First-principles data

When Li on the Cu site ($\mathrm{Li_{Cu}}$) (next to 8 Cu and 4 Ni) in Cu$_3$Ni (P4/mmm) (1/24 substitution) is calculated with PBEsol, the density of states within about 0.4 eV of the Fermi level is 0.750 states/eV per atom. When Bi on the Mn site ($\mathrm{Bi_{Mn}}$) in MnYb$_2$Se$_4$ (I4$_1$/amd) (1/4 substitution) is calculated with AM05 (remark: 4f moments left out), the density of states within about 0.4 eV of the Fermi level is 0.328 states/eV per atom, the spin polarisation near the Fermi level is -61.57 %, the net spin moment of the cell is 14.33 μB and the largest spin moment on one atom is 4.115 μB. We ran r2SCAN+D3(BJ) on a neutral Nb-site vacancy ($\mathrm{V_{Nb}}$) in WNbS$_3$Se (Pm) (calculated in a cell of 36 atoms) and found that its density of states within about 0.4 eV of the Fermi level is 0.439 states/eV per atom. We ran mBEEF on Mo on the Ti site ($\mathrm{Mo_{Ti}}$) (site 5 of 5) in NbTi$_5$HfN$_7$ (Imm2) (20% Mo doping) and found that its density of states within about 0.4 eV of the Fermi level is 0.392 states/eV per atom. We ran r2SCAN on a neutral Ir interstitial ($\mathrm{Ir_{i}}$) in RhIrBaB$_2$ (I-4m2) (calculated in a cell of 25 atoms) and found that its density of states within about 0.4 eV of the Fermi level is 0.252 states/eV per atom. We ran PBEsol on In$_2$Au$_3$Pd$_3$Ni (Cm) and found that its density of states within about 0.4 eV of the Fermi level is 0.484 states/eV per atom, its shear modulus (Hill average) is 34.39 GPa, its Young's modulus (Hill average) is 96.49 GPa, its highest zone-centre vibration of the computed cell is 187.1 cm⁻¹, its energy of mixing from Pd4Au3In2 and Ni4Au3In2 in the C2/m structure is 12.48 meV/atom and its Poisson's ratio (Hill average) is 0.403. We ran r2SCAN-L on SnHgCu$_2$S$_2$Te$_2$ (Fmm2) and found that its density of states within about 0.4 eV of the Fermi level is 0.174 states/eV per atom. When a neutral Se-site vacancy ($\mathrm{V_{Se}}$) (site 5 of 7) in ZrHf$_3$Se$_7$Te (P3m1) (calculated in a cell of 36 atoms) is calculated with rev-vdW-DF2, the density of states within about 0.4 eV of the Fermi level is 0.343 states/eV per atom.